Crystal & System & Functional & Remark & Result \\
\hline
vanadium aluminum carbide MAX phase & (10-10) top surface, current in that plane and perpendicular to [-12-10], single crystal with fully diffuse surfaces & r²SCAN + a Boltzmann size-effect model & not checked against measurements; its bulk resistivity comes from a calculation that missed its lab check & ρ(295 K) of a square wire, w = h = 5 nm 134 μΩ cm; ρ(295 K) of a square wire, w = h = 10 nm 96.7 μΩ cm; ρ(295 K) of a square wire, w = h = 20 nm 78.1 μΩ cm \\
H₂* → 2 H* on EtCp-precovered Ir(111) (2.5 EtCp/nm²) & 1.61 nm² cell & harmonic transition-state theory on optB88-vdW//rev-vdW-DF2 & the same calculation in rev-vdW-DF2 missed its lab check on clean surfaces' barriers; the saddle is mainly another motion than the bond's breaking & common logarithm of the rate constant of the back reaction in s⁻¹ per site, at 300 °C and unit coverages 4.2; log10 of the reactive uptake coefficient at 300 °C, excluding site blocking by the layer -4.7 \\
β-Si₃N₄(0001) with NH₂ and NH coverages of 6.0 and 6.0 nm⁻² & band of the antisymmetric N-H stretch of hydrogen-bonded NH2 bonded to Si (one mode per cell) at the reacting site after the step N-H* + Hf(MeCp)2Me(OMe) → N-Hf(MeCp)2(OMe)* + CH4, 1.5 nm² cell & r²SCAN+rVV10 & such values missed their lab check in r2SCAN+rVV10; the product may have lower forms & harmonic vibrational frequency 3601 cm⁻¹; harmonic band position after H → D exchange 2654 cm⁻¹ \\
interstitial H near SiO₂ on the (0001) and (000-1) faces of 4H-SiC & 4.1 Å into the amorphous SiO2 from interface 2, the C face, (000-1), of 4H-SiC against SiO2, bonded to 1 O at charge +1, bonded to 1 Si at charge -1 & HISS & one site in one model; the same calculation in HSE06 missed its lab check & defect level (+1/-1) above EV of 4H-SiC 2.98 eV \\
SiCl₄ adsorbed on the bare (110) facet of Cu & coverage 0.93 per nm², intact & r²SCAN+rVV10 & this method missed its lab check; at best metastable, as a reacted form is lower in r2SCAN+rVV10 & Ead (negative values indicate attraction to the surface) -0.64 eV \\
elementary step SiBrI* → SiBr* + I* on Si-terminated MoSi₂(10-11) (hexagonal phase) & - & rev-vdW-DF2 & not checked against measurements; the surface itself rearranges & energy of reaction with all species adsorbed separately -0.58 eV \\
P-4m2 Si₃Ge with 2.08% of the Ge atoms replaced by P (2.5×10²⁰ cm⁻³) & ordered alloy, periodic array of neutral dopants, at the undoped r2SCAN lattice, no spin-orbit coupling & LAK on r²SCAN geometries & not checked against measurements; the sampled k-points may miss some valleys & Fermi level relative to the conduction band minimum 0.221 eV \\
low-cristobalite SiO₂(101) (single-silanol coverage: 4.9 nm⁻²) & band of the symmetric N-C stretch of CH3 bonded to N (mixed with the rock of CH3 bonded to N; one mode per cell) at the reacting site after the step O-Hf(C5H5)(NMe2)2* → O-HfH(C5H5)(NMe2)* + MeN=CH2 (earlier: HfCp(NMe2)3 binds at O-H and loses NMe2 as HNMe2), 1.6 nm² cell & r²SCAN+rVV10 & such values missed their lab check in r2SCAN+rVV10; the product may have lower forms & harmonic vibrational frequency 958 cm⁻¹; harmonic band position after H → D exchange 842 cm⁻¹ \\
surface reaction CCHCHC(O)CHC_ads → CCHCHCCHC_ads + O_ads on single-crystal Rh(111) & - & harmonic transition-state theory on rev-vdW-DF2 & this method missed its lab check on barriers & lg(k_fwd/s⁻¹) at 200 °C 4.0; lg(k_fwd/s⁻¹) at 300 °C 5.6; lg(k_fwd/s⁻¹) at 400 °C 6.7; common logarithm of the rate constant of the back reaction in s⁻¹ per site, at 300 °C and unit coverages 2.3 \\
otherwise bare Ge(001)-(2×1) strained +1.5% in plane & reaction BH2* → BH* + H* (decomposition of an adsorbed fragment; the group's H moves to a surface Ge atom that is three or more bonds from its site, and its B atom bonds to a surface Ge atom that is bonded to its site) at the two atoms of one dimer (Ge-BH2 and Ge-H), 2.64 nm² cell & RPBE//r²SCAN+rVV10 & not checked against measurements; the surface rearranged as it relaxed & ΔrE 0.63 eV; reaction energy for forming the product at the most favourable site found 0.24 eV \\
the reaction SiICH2CHCH2* → SiCH2CHCH2* + I* on Si-terminated NiSi2(111) & - & RPBE//rev-vdW-DF2 & - & activation energy from the adsorbed reactant 0.21 eV \\
non-crystalline In–Ga–Zn oxide with [In]:[Ga]:[Zn] = 2:1:2 & O atom (bonded to 2 In and 2 Ga at 1.89 to 2.27 Å), defect-free, quenched sample 4 & r²SCAN with semicore states & such values missed their lab check; a learned potential made the glass & C_Q (e²qQ/h) of ¹⁷O -2.58 MHz \\
amorphous InGaZnO4 of low density (4.75 g/cm³) & O vacancy (charge +1; the missing O was bonded to 2 Ga and 1 Zn; nearest metals Ga at 1.7 Å, Ga at 1.9 Å, Zn at 2.3 Å, Ga at 3.6 Å and In at 3.8 Å) & hybrid DFT (HSE06) & not checked against measurements; a learned potential made the glass & energy relative to the average of the states with one more and one fewer electron (positive means this form is never stable) 0.82 eV \\
EtNH2 adsorbed on hydroxylated monoclinic HfO2(-111), with 2.3 terminal OH and 2.3 bridging OH per nm² & coverage 0.76 per nm², intact & ωB97M-V//r²SCAN+rVV10 & not checked against measurements & Ead (negative values indicate attraction to the surface) -1.67 eV \\
gas-phase oxidative addition of SiH₄ to IrCl(CO)₂ to form IrH(SiH₃)Cl(CO)₂ & - & r²SCAN-D4//ωB97X-D3(BJ) & the same calculation in ωB97M-V missed its lab check on transition metals' reaction enthalpies & enthalpy change of the reaction at 298 K -103.0 kJ mol⁻¹ \\
gaseous PtF6 & name: platinum hexafluoride & r²SCAN-D4//ωB97X-D3(BJ) & not checked against measurements; includes a large, rough spin-orbit shift & IP_vert 12.86 eV \\
shorted capacitor of polar (Pca21) Hf0.5Zr0.5O2 (001) on Ti-ended TiN(111) and under W(110) & 8 cation planes thick, ordered alloy, rock-salt TiN and bcc W strained to fit the film, abrupt single-domain model, polarization counted from cubic fluorite, polarized toward the top interface & PBEsol on r²SCAN+rVV10 geometries & the same calculation in HSE06 missed its lab check & φBn at the interface where P points from the electrode into the film 0.93 eV; electron injection barrier at the electrode to which the polarization points 1.61 eV; Φp (P pointing away from the interface) 3.13 eV; hole Schottky barrier height with polarization pointing toward the interface 2.45 eV \\
OH⁻-mediated Ge–Ge scission of GeH(SiH₃)₂-GeH₃ (a cluster representing SiGe) in aqueous medium & 3 further explicit waters, etchant at 1 mol/L, direct path with no adduct & ωB97M-V/C-PCM//B3LYP-D4 & this method missed its lab check & G_rel of the reactant complex (RC) at 25 °C, with the infinitely separated reactants set to zero 46.7 kJ mol⁻¹; ΔG(TS1) vs. separated reactants (Ge-O forms, Ge-Ge breaks, H transfer, 25 °C) 83.4 kJ mol⁻¹; ΔG(INT) relative to isolated reactants (bond cleaved, new group on central atom, T = 25 °C) 75.9 kJ mol⁻¹; ΔG of TS2 vs. separated reactants (H transfer, 25 °C) 105.9 kJ mol⁻¹; ΔG of the product complex vs. separated reactants (25 °C) 53.4 kJ mol⁻¹ \\
single Cu adatom on Ta(110) with 0.25 ML Mg substituted into the top layer & - & DFT (PBEsol) & the same calculation in r2SCAN+rVV10 missed its lab check on metal adatoms; the added element's arrangement is assumed & adatom adsorption energy, E_ads = E(slab+atom) − E(slab) − E(atom) -4.013 eV \\
AlClI₃* → AlClI₂* + I* on Al/Rh-terminated RhAl(110) & - & RPBE//rev-vdW-DF2 & the saddle is mainly another motion than the bond's breaking; further bonds break past the saddle & activation energy from the adsorbed reactant 0.11 eV \\
TiN(001)/a-HfO₂/TiN(001) stack with 5.2 extra O atoms per nm² & H on O's site (2.6 Å into the amorphous HfO2 from the electrode's outer plane; nearest its centre are H at 0.0 Å, O at 1.0 Å and O at 1.9 Å) in a stack & PBEsol on r²SCAN geometries & atoms' shifts narrowly missed their lab check; one small model of the interface; the stack has a lower, rebuilt form; atoms move off their sites & initial-state O 1s binding energy shift due to the defect, for a single atom 1.0 Å from the defect centre 0.94 eV; initial-state O 1s binding energy shift due to the defect, for a single atom 1.9 Å from the defect centre 0.27 eV; initial-state O 1s binding energy shift due to the defect, for a single atom 2.6 Å from the defect centre 0.12 eV; defect-induced initial-state Hf 4f binding-energy shift for one atom 2.7 Å from the defect center (lower-valued of 2 site types at that distance) 0.09 eV; initial-state Hf 4f BE shift due to the defect for the atom with the higher of 2 distinct values 2.7 Å from its center 0.23 eV; initial-state Ti 2p binding energy shift due to the defect, for a single atom 2.7 Å from the defect centre 0.07 eV \\
gaseous MoCp(allyl)(CO)2 & name: (allyl)dicarbonyl(cyclopentadienyl)molybdenum & binary-encounter-Bethe (BEB) theory on Hartree-Fock orbitals with an ωB97M-V threshold & not checked against measurements; Hartree-Fock's electronic state may differ from DFT's & electron-impact total ionization cross section (TICS) at 50 eV 26.1 Å²; electron-impact total ionization cross section (TICS) at 70 eV 28.0 Å²; electron-impact total ionization cross section (TICS) at 100 eV 27.6 Å²; electron-impact total ionization cross section (TICS) at 200 eV 22.3 Å²; electron-impact total ionization cross section (TICS) at 500 eV 13.3 Å²; electron-impact total ionization cross section (TICS) at 1000 eV 8.11 Å² \\
CHC adsorbed on Si/Ti-terminated C54-TiSi2(131) (axes a < b < c) & - & rev-vdW-DF2 & - & net QTAIM charge on the adsorbate -2.16 e; Δφ on adsorption at 1.11 nm² per adsorbate 0.06 eV; highest harmonic wavenumber of the adsorbate 2862 cm⁻¹ \\
gas-phase dissociative ionization e⁻ + Co(EtCp)2 → Co(EtCp) + EtCp⁺ + 2 e⁻ & - & r²SCAN-D4//ωB97X-D3(BJ) & not checked against measurements; a ground state's spin is unsure & thermochemical reaction threshold ΔE(0 K) 11.81 eV \\
diamond (carbon) & substitutional Zr (Zr_C) & DFT (r2SCAN) & - & Bader charge on Zr for defect charge state q = +1 1.85 e; Bader charge on Zr for defect charge state q = 0 1.77 e; Bader charge on Zr for defect charge state q = -1 1.54 e \\
Cp adsorbed on Ni/Si-terminated NiSi(111) & - & rev-vdW-DF2 & - & shortest adsorbate-to-substrate C–Si bond distance 1.91 Å; maximum C-C bond length within the adsorbate 1.56 Å \\
gaseous NO & name: nitric oxide & r²SCAN-D4//ωB97X-D3(BJ) & this method's mean absolute error is over its lab check's limit & adiabatic EA 0.30 eV \\
amorphous In-Ga-Zn oxide (In:Ga:Zn = 1:1:2) & Zn atom (bonded to 4 O at 1.83 to 2.08 Å), defect-free, quenched sample 4 & LAK on r²SCAN geometries & such values missed their lab check; a learned potential made the glass & C_Q(⁶⁷Zn) -30.4 MHz \\
an As dangling bond (backed by one As, one Ga and one In) near the interface of Al2O3 on As-terminated In0.5Ga0.5As(001) & 1.4 Å into the In0.5Ga0.5As from interface 2, the lower As-terminated (001) face of In0.5Ga0.5As against Al2O3, total charge 0, reaction: among the atoms of As• + H2O, a step that breaks O-H and forms As-H & hybrid DFT (HSE06) & one path at one site in one model; the reactants have a lower arrangement; not checked against measurements & initial-state energy, EIS, with the lone neutral dangling bond and H₂O in the gas phase as the energy zero -0.72 eV \\
interstitial H in amorphous In-Ga-Zn oxide (In:Ga:Zn = 1:4:1) & mean over samples & HSE06 (relaxed in HSE06) + transition-state theory with r²SCAN prefactors & a learned potential made the glass; the activation energy is too high, to judge by measurements & log10 of the defect diffusion coefficient in cm²/s for charge state +1 at 100 °C -20.1; log10 of the defect diffusion coefficient in cm²/s for charge state +1 at 200 °C -16.1; log10 of the defect diffusion coefficient in cm²/s for charge state +1 at 300 °C -13.6; log10 of the defect diffusion coefficient in cm²/s for charge state +1 at 400 °C -11.8 \\
rutile cell of 8 TiO₂ formula units with 1 Ti replaced with Mg and 1 O atom removed & lowest arrangement found, (110) film clamped to the lattice of RuO2, space group P1, the ideal rutile cell's axes a ≤ b & PBEsol on r²SCAN+rVV10 geometries & not checked against measurements; for one orientation of the dopants & mean Z*aa(Mg) 2.36 e; average Born effective charge of Mg along the b axis 2.38 e; mean Born effective charge Z*cc of Mg 2.33 e; mean Z*aa(Ti) 5.65 e; average Born effective charge of Ti along the b axis 5.70 e; mean Born effective charge Z*cc of Ti 6.28 e \\
amorphous Al₂O₃ capped with amorphous HfO₂ & O atom (bonded to 4 Hf at 2.06 to 2.37 Å; 4.2 Å into the amorphous HfO2 from the interface) in a stack & hybrid DFT (HSE06) & one small model of the interface & q_O (IAO, ground state) -0.81 e \\